First-principles data

Task: estimate the DFT (r2SCAN) result for C8H32N4O16P4 (space group I-4) (at 2 GPa).
Answer: electron band mass 1.12 m_e

Task: estimate the r2SCAN+D3(BJ) result for C8H4N2S2 (space group P21/c) (at 1.5 GPa) (remark: doubtful).
Answer: electron band mass 4.03 m_e

Q: What does r2SCAN+rVV10 give for bismuth niobate (BiNbO4) (space group Cmc2_1) (remark: doubtful)?
A: The electron band mass is 0.96 m_e.

Task: estimate the DFT (LDA) result for Cd3GeS3Te (space group Amm2).
Answer: electron band mass 0.36 m_e

Task: estimate the DFT (LDA) result for Sr5N2Se2 (space group C2/m) (at 4 GPa).
Answer: electron band mass 0.23 m_e

Task: estimate the DFT (r2SCAN) result for Mg3BeS4 (space group P-43m).
Answer: electron band mass 0.53 m_e

Task: estimate the DFT-PBEsol result for MoKCs2F6 (space group Fm-3m) (remark: doubtful).
Answer: electron band mass 4.31 m_e

Q: What does DFT-PBEsol give for Cd5SeTe4 (space group I-4) (+2.25% shear strain between [110] and [001])?
A: The electron band mass is 0.05 m_e.

Task: estimate the SCC-DFTB+LJ (tight binding) result for n-butane (C4H10) (-1.2% biaxial strain in the (001) plane) (remark: doubtful).
Answer: electron band mass 1.20 m_e

Measurements on Kr (solid, Fm-3m) find an electron mass of 0.5 m_e (from Wannier series of methyl iodide impurity, impurity absorption spectra).
Q: What does rVV10 give for krypton (Kr) (space group P6_3/mmc)?
A: The electron band mass is 0.43 m_e.

In experiments on unstrained SnO2 (P42/mnm), the electron mass is 0.3 m_e (density-of-states).
Q: What does AM05 give for rutile tin dioxide (space group P4_2/mnm) (+3% biaxial strain in the (100) plane)?
A: The electron band mass is 0.16 m_e.

Q: What does mBJ give for H4MnO2Cl2 (space group C2/m) (+1.5% uniaxial strain along [001]) (remark: not the ground state; doubtful: the differences between the cells may be largely numerical noise or rounding)?
A: The electron band mass is 2.77 m_e.

Q: What does DFT-PBEsol give for HfLi2K2S4 (space group C2/m) (+2.25% shear strain between [010] and [001]) (remark: doubtful)?
A: The electron band mass is 0.48 m_e.

Q: What does optB88-vdW give for mercurous azide (HgN3) (space group P2_1/c) (at 1 GPa)?
A: The electron band mass is 1.64 m_e.

Q: What does HSE06+D3(BJ) give for C6Al2Cl10N2S4 (space group P-1) (at 2 GPa) (remark: doubtful)?
A: The electron band mass is 2.05 m_e.

Q: What does TASK give for FrK2AgAu2Bi2 (space group C2/m)?
A: The electron band mass is 0.26 m_e.